{"formula": "In4Te2SeS", "sg": "Pm", "case": "sheet, 2 layers", "xc": "r2SCAN+SOC", "E_vac − E_VBM [eV]": 5.52}